| Crystal | Symmetry | Theory | Remark | Energy of mixing from LuAsO4 and LuVO4 in the I41/amd structure [meV/atom] |
|---|---|---|---|---|
| tetragonal Lu2VAsO8 | I-4m2 | r²SCANh | doubtful: it includes the strain energy of another functional's geometry | 0.075 |